Calculated properties

Within r2SCAN shifted to the HSE06 gap, SnReF6 in Fm-3m is found to have a direct optical absorption onset E_onset at 10 μm⁻¹ of 6.36 eV, a direct absorption coefficient at 589 nm of 0.00 per μm and an ideal solar cell efficiency for a 0.5 μm thick absorber with direct absorption only of 0.0 %.
Within r2SCAN+rVV10 shifted to the HSE06 gap, Cl8 Cs6 Ra1 in Fm-3m is found to have a direct optical absorption onset E_onset at 10 μm⁻¹ of 6.90 eV, a direct absorption coefficient at 589 nm of 0.00 per μm and an ideal solar cell efficiency for a 0.5 μm thick absorber with direct absorption only of 0.0 %.
Within r2SCAN shifted to the HSE06 gap, Bi1 O6 Sc1 Sr2 in Fm-3m is found to have a direct optical absorption onset E_onset at 10 μm⁻¹ of 4.87 eV, a direct absorption coefficient at 589 nm of 0.00 per μm and an ideal solar cell efficiency for a 0.5 μm thick absorber with direct absorption only of 0.0 %.
K4CaMn3F12 in Im-3m was studied in r2SCAN+U shifted to the HSE06 gap, where its direct optical absorption onset E_onset at 10 μm⁻¹ equals 7.62 eV, its direct absorption coefficient at 589 nm equals 0.00 per μm and its ideal solar cell efficiency for a 0.5 μm thick absorber with direct absorption only equals 0.0 %.
Ba1 Bi1 F1 Te2 in P4/nmm was studied in r2SCAN+rVV10 shifted to the HSE06 gap, where its direct optical absorption onset E_onset at 10 μm⁻¹ equals 1.13 eV and its ideal solar cell efficiency for a 0.5 μm thick absorber with direct absorption only equals 25.7 %.
Suzuki-type Na6MnCl8 was studied in r2SCAN+U shifted to the HSE06 gap, where its direct optical absorption onset E_onset at 10 μm⁻¹ equals 6.67 eV, its direct absorption coefficient at 589 nm equals 0.00 per μm and its ideal solar cell efficiency for a 0.5 μm thick absorber with direct absorption only equals 0.0 %.
Fr2 I6 Li1 Lu1 in Fm-3m was studied in r2SCAN+rVV10 shifted to the HSE06 gap, where its direct optical absorption onset E_onset at 10 μm⁻¹ equals 4.66 eV, its direct absorption coefficient at 589 nm equals 0.00 per μm and its ideal solar cell efficiency for a 0.5 μm thick absorber with direct absorption only equals 0.0 %.
F6 Hg1 Sb1 in P42/mcm was studied in r2SCAN shifted to the HSE06 gap, where its direct optical absorption onset E_onset at 10 μm⁻¹ equals 1.56 eV and its ideal solar cell efficiency for a 0.5 μm thick absorber with direct absorption only equals 15.7 %.
B1 SrS was studied in r2SCAN+rVV10 shifted to the HSE06 gap, where its direct optical absorption onset E_onset at 10 μm⁻¹ equals 4.10 eV, its direct absorption coefficient at 589 nm equals 0.00 per μm and its ideal solar cell efficiency for a 0.5 μm thick absorber with direct absorption only equals 0.0 %.
Co1 F2 in Fm-3m was studied in r2SCAN+U shifted to the HSE06 gap, where its direct optical absorption onset E_onset at 10 μm⁻¹ equals 6.89 eV, its direct absorption coefficient at 589 nm equals 0.00 per μm and its ideal solar cell efficiency for a 0.5 μm thick absorber with direct absorption only equals 0.0 %.
cubic Pb2ScTaO6 was studied in r2SCAN shifted to the HSE06 gap+SOC, where its direct optical absorption onset E_onset at 10 μm⁻¹ equals 3.96 eV, its direct absorption coefficient at 589 nm equals 0.00 per μm and its ideal solar cell efficiency for a 0.5 μm thick absorber with direct absorption only equals 2.5 %.
Within r2SCAN+rVV10 shifted to the HSE06 gap, Na2Te in Fm-3m is found to have a direct optical absorption onset E_onset at 10 μm⁻¹ of 3.85 eV, a direct absorption coefficient at 589 nm of 0.00 per μm and an ideal solar cell efficiency for a 0.5 μm thick absorber with direct absorption only of 5.1 %.
Sr2FeAsO6 in Fm-3m was studied in r2SCAN+U shifted to the HSE06 gap, where its direct optical absorption onset E_onset at 10 μm⁻¹ equals 3.90 eV, its direct absorption coefficient at 589 nm equals 0.00 per μm and its ideal solar cell efficiency for a 0.5 μm thick absorber with direct absorption only equals 1.4 %.
Se1 Sn1 Sr1 Te1 in Pmm2 was studied in r2SCAN+rVV10 shifted to the HSE06 gap, where its direct optical absorption onset E_onset at 10 μm⁻¹ equals 1.46 eV and its ideal solar cell efficiency for a 0.5 μm thick absorber with direct absorption only equals 19.3 %.
Within r2SCAN+rVV10 shifted to the HSE06 gap, Cl5 Cu1 Fr2 in I4mm is found to have a direct optical absorption onset E_onset at 10 μm⁻¹ of 1.35 eV and an ideal solar cell efficiency for a 0.5 μm thick absorber with direct absorption only of 21.9 %.
Cs2SrGeBr6 in Fm-3m was studied in r2SCAN+rVV10 shifted to the HSE06 gap, where its direct optical absorption onset E_onset at 10 μm⁻¹ equals 4.30 eV, its direct absorption coefficient at 589 nm equals 0.00 per μm and its ideal solar cell efficiency for a 0.5 μm thick absorber with direct absorption only equals 0.0 %.
Within r2SCAN+U shifted to the HSE06 gap, Be3Mn4Si3O12Se in P-43n is found to have a direct optical absorption onset E_onset at 10 μm⁻¹ of 5.62 eV, a direct absorption coefficient at 589 nm of 0.00 per μm and an ideal solar cell efficiency for a 0.5 μm thick absorber with direct absorption only of 0.0 %.
Ba2 O6 Ta1 Tb1 in Fm-3m was studied in r2SCAN shifted to the HSE06 gap, where its direct optical absorption onset E_onset at 10 μm⁻¹ equals 5.44 eV, its direct absorption coefficient at 589 nm equals 0.00 per μm and its ideal solar cell efficiency for a 0.5 μm thick absorber with direct absorption only equals 0.0 %.
Within r2SCAN+rVV10 shifted to the HSE06 gap, Br3 Cl1 Na4 in Pm-3m is found to have a direct optical absorption onset E_onset at 10 μm⁻¹ of 6.45 eV, a direct absorption coefficient at 589 nm of 0.00 per μm and an ideal solar cell efficiency for a 0.5 μm thick absorber with direct absorption only of 0.0 %.
Within r2SCAN+rVV10 shifted to the HSE06 gap, Br6 Fr2 Se1 in Fm-3m is found to have a direct optical absorption onset E_onset at 10 μm⁻¹ of 2.88 eV, a direct absorption coefficient at 589 nm of 0.00 per μm and an ideal solar cell efficiency for a 0.5 μm thick absorber with direct absorption only of 6.1 %.
Within r2SCAN shifted to the HSE06 gap, cubic CsClO4 is found to have a direct optical absorption onset E_onset at 10 μm⁻¹ of 8.83 eV, a direct absorption coefficient at 589 nm of 0.00 per μm and an ideal solar cell efficiency for a 0.5 μm thick absorber with direct absorption only of 0.0 %.
Within r2SCAN+rVV10 shifted to the HSE06 gap, Cl6 Fr2 Rb1 Y1 in Fm-3m is found to have a direct optical absorption onset E_onset at 10 μm⁻¹ of 6.75 eV, a direct absorption coefficient at 589 nm of 0.00 per μm and an ideal solar cell efficiency for a 0.5 μm thick absorber with direct absorption only of 0.0 %.
Ba2 O6 Pu1 Zr1 in Fm-3m was studied in r2SCAN shifted to the HSE06 gap, where its direct optical absorption onset E_onset at 10 μm⁻¹ equals 5.23 eV, its direct absorption coefficient at 589 nm equals 0.00 per μm and its ideal solar cell efficiency for a 0.5 μm thick absorber with direct absorption only equals 0.0 %.
Ba3 O6 Te1 in Fm-3m was studied in r2SCAN shifted to the HSE06 gap, where its direct optical absorption onset E_onset at 10 μm⁻¹ equals 6.44 eV, its direct absorption coefficient at 589 nm equals 0.00 per μm and its ideal solar cell efficiency for a 0.5 μm thick absorber with direct absorption only equals 0.0 %.
Within r2SCAN+rVV10 shifted to the HSE06 gap, Cd1 Rb2 Te6 U2 in C2/m is found to have a direct optical absorption onset E_onset at 10 μm⁻¹ of 1.89 eV and an ideal solar cell efficiency for a 0.5 μm thick absorber with direct absorption only of 24.0 %.
Within r2SCAN shifted to the HSE06 gap, F6 Sn1 Sr1 in Fm-3m is found to have a direct optical absorption onset E_onset at 10 μm⁻¹ of 8.93 eV, a direct absorption coefficient at 589 nm of 0.00 per μm and an ideal solar cell efficiency for a 0.5 μm thick absorber with direct absorption only of 0.0 %.
Within r2SCAN+rVV10 shifted to the HSE06 gap, C20H18Br4Cl2I2N2O2 in P-1 is found to have a direct optical absorption onset E_onset at 10 μm⁻¹ of 1.81 eV and an ideal solar cell efficiency for a 0.5 μm thick absorber with direct absorption only of 17.1 %.
Within r2SCAN shifted to the HSE06 gap, Li3HTe in Pm-3m is found to have a direct optical absorption onset E_onset at 10 μm⁻¹ of 4.56 eV, a direct absorption coefficient at 589 nm of 0.00 per μm and an ideal solar cell efficiency for a 0.5 μm thick absorber with direct absorption only of 0.0 %.
K3SbO3 in P213 was studied in r2SCAN shifted to the HSE06 gap, where its direct optical absorption onset E_onset at 10 μm⁻¹ equals 4.44 eV, its direct absorption coefficient at 589 nm equals 0.00 per μm and its ideal solar cell efficiency for a 0.5 μm thick absorber with direct absorption only equals 0.0 %.
Within r2SCAN shifted to the HSE06 gap, Gd1 Nb1 O6 Ra2 in Fm-3m is found to have a direct optical absorption onset E_onset at 10 μm⁻¹ of 5.02 eV, a direct absorption coefficient at 589 nm of 0.00 per μm and an ideal solar cell efficiency for a 0.5 μm thick absorber with direct absorption only of 0.0 %.
Br6 Cs2 Rb1 V1 in Fm-3m was studied in r2SCAN+U+rVV10 shifted to the HSE06 gap, where its direct optical absorption onset E_onset at 10 μm⁻¹ equals 3.70 eV, its direct absorption coefficient at 589 nm equals 0.00 per μm and its ideal solar cell efficiency for a 0.5 μm thick absorber with direct absorption only equals 2.9 %.
Cd3 Cl12 Cs4 Pb1 in Im-3m was studied in r2SCAN+rVV10 shifted to the HSE06 gap, where its direct optical absorption onset E_onset at 10 μm⁻¹ equals 4.29 eV, its direct absorption coefficient at 589 nm equals 0.00 per μm and its ideal solar cell efficiency for a 0.5 μm thick absorber with direct absorption only equals 0.0 %.